tetragonal CuAg3 [P4/nmm] was studied in WC, where its density of electronic states g(E) within roughly 0.4 eV on either side of the Fermi level equals 0.284 states/eV per atom.
cubic Mn2TiGe [Fm-3m] was studied in GAM (remark: doubtful), where its density of electronic states g(E) within roughly 0.4 eV on either side of the Fermi level equals 0.758 states/eV per atom, its spin polarization P close to the Fermi level equals -20.43 % and its largest local magnetic moment (spin contribution) equals 3.022 Bohr magnetons.
Within r2SCAN, Be(Mg) in tetragonal MgP2 [P43212] (on 1 of 16 sublattice sites) is found to have a lattice parameter along the a axis of 5.275 angstrom, a lattice parameter c of 19.48 angstrom, an average nearest-neighbor distance at the 4-coordinate dopant site of 2.307 angstrom and a ΔV/V (per-atom volumes) of -2.083 %.
Within PBEsol, a neutral O vacancy (site 1 of 3) in PdTe2O5 [C2/c] (32-atom cell) (remark: doubtful: it relaxed to a cell whose proportions differ from the given one's by over 8%) is found to have a calculated width of the largest electronic gap close to EF of 0.734 eV and a calculated E_LUMO − E_HOMO of 0.734 eV.
trigonal Mg2CaAsSb [P3m1] was studied in r2SCAN, where its calculated width of the largest electronic gap close to EF equals 1.381 eV and its calculated E_LUMO − E_HOMO equals 1.381 eV.
The (11-20) face of rhombohedral ordered In0.75Al0.25P [R-3m] (thickness t = 7.6 Å) was studied in PBEsol, where its density of electronic states g(E) within roughly 0.2 eV on either side of the Fermi level equals 0.379 states/eV per atom.
A thin (001)-oriented layer of PtCo2 (approximately 11 Å thick, with Rh on the outermost Co sites) was studied in HSE06, where its calculated energy band gap equals 0.00 eV.
Within r2SCAN+D3(BJ), Mg substituting for Ga (site 2 of 3) in In2Ga3P3As2 [Cm] (1 in 9) (remark: doubtful) is found to have a substitution energy of 0.15 eV.